## La2Pd3ZnGe4 [C222], In substituting for Ge (site 2 of 3), 1 in 12
r2SCAN+SOC results
density of states within about 0.4 eV of the Fermi level: 0.395 states/eV per atom

## Be12Pd [I4/mmm, tetragonal], cadmium at the palladium position (CdPd), 1 out of 4
r2SCAN+rVV10 results
density of states within about 0.4 eV of the Fermi level: 0.194 states/eV per atom

## CrMn2Al [P4/mmm, tetragonal], gallium at the aluminum position (GaAl), 25% Ga substitution
DFT-PBEsol results
density of states within about 0.4 eV of the Fermi level: 0.927 states/eV per atom
spin polarisation near the Fermi level: -39.90 %
net spin moment of the cell: 3.25 μB
largest spin moment on one atom: 0.643 μB

## La6SiP2S3 [C2/m, monoclinic], neutral silicon interstitial (Si_i), 36-atom supercell
r2SCAN+SOC results
density of states within about 0.4 eV of the Fermi level: 0.366 states/eV per atom

## GdFeSi [P4/nmm, tetragonal]
DFT (r2SCAN) results
density of states within about 0.4 eV of the Fermi level: 0.735 states/eV per atom
spin polarisation near the Fermi level: 0.74 %
largest spin moment on one atom: 7.277 μB

## Ru2Co7Cu7 [P3m1]
DFT-PBEsol results
density of states within about 0.4 eV of the Fermi level: 0.851 states/eV per atom
spin polarisation near the Fermi level: -39.25 %
largest spin moment on one atom: 1.677 μB

## YZr2Ga9 [P4/mmm], neutral Zr vacancy, 24-atom cell
BEEF-vdW results
remark: doubtful
density of states within about 0.4 eV of the Fermi level: 0.386 states/eV per atom

## TiNiSi4 [C2/m, monoclinic], neutral silicon-on-nickel antisite defect (SiNi), 36-atom supercell
DFT (LDA) results
density of states within about 0.4 eV of the Fermi level: 0.420 states/eV per atom

## Sc5Si3 [P63/mcm], Ta substituting for Sc (8-fold site), 1 in 30
r2SCAN+SOC results
density of states within about 0.4 eV of the Fermi level: 0.619 states/eV per atom

## ordered W0.1875Mo0.8125 [Amm2, orthorhombic]
TM results
density of states within about 0.4 eV of the Fermi level: 0.632 states/eV per atom

## Ge4SiC [I-4m2, tetragonal], neutral silicon-on-germanium antisite defect (SiGe) (next to 2 Ge and 2 Si), 30-atom supercell
GFN1-xTB (tight binding) results
density of states within about 0.4 eV of the Fermi level: 0.079 states/eV per atom

## PtAu3 [Pmm2, orthorhombic]
AM05 results
density of states within about 0.4 eV of the Fermi level: 0.451 states/eV per atom

## Ti2Ta [P21/m, monoclinic], niobium at the titanium position (NbTi) (site 1 of 8), 1 out of 32
r2SCAN+SOC results
density of states within about 0.4 eV of the Fermi level: 1.323 states/eV per atom

## CaCu9Cd2 [P4/mbm, tetragonal]
DFT-PBEsol results
density of states within about 0.4 eV of the Fermi level: 0.355 states/eV per atom

## K2AuBr4 [P4/mmm, tetragonal], neutral gold-on-bromine antisite defect (AuBr), 28-atom supercell
DFT-PBEsol results
density of states within about 0.4 eV of the Fermi level: 0.171 states/eV per atom

## SrAg3Al2 [Cmcm]
hybrid DFT (HSE06) results
density of states within about 0.4 eV of the Fermi level: 0.330 states/eV per atom

## ZrIrRhIn [I-4m2], neutral Rh vacancy, 32-atom cell
BEEF-vdW results
density of states within about 0.4 eV of the Fermi level: 0.389 states/eV per atom

## MgNiN [P42/mmc]
OFR2 results
density of states within about 0.4 eV of the Fermi level: 0.603 states/eV per atom

## Hf3Ta2NbC6 [P-3m1, trigonal], scandium at the hafnium position (ScHf) (site 2 of 2), 1 out of 9
hybrid DFT (HSE06) results
density of states within about 0.4 eV of the Fermi level: 0.222 states/eV per atom

## ZrCu2Zn [Fm-3m, cubic], neutral zirconium-on-zinc antisite defect (ZrZn), 32-atom supercell
DFT-PBEsol results
density of states within about 0.4 eV of the Fermi level: 0.506 states/eV per atom

## Hf4Zr3C7 [R-3m, rhombohedral]
hybrid DFT (HSE06) results
density of states within about 0.4 eV of the Fermi level: 0.106 states/eV per atom

## Mg14GaSn [P4/mmm, tetragonal], neutral oxygen interstitial (O_i), 32-atom supercell
BLYP results
density of states within about 0.4 eV of the Fermi level: 0.397 states/eV per atom

## TiAl [I41/amd, tetragonal], neutral vacancy on the titanium sublattice (VTi), 36-atom supercell
DFT (r2SCAN) results
density of states within about 0.4 eV of the Fermi level: 0.751 states/eV per atom

## V15Ru [Pm-3m], Cr substituting for V (site 4 of 4), 1 in 30
DFT-PBEsol results
density of states within about 0.4 eV of the Fermi level: 1.390 states/eV per atom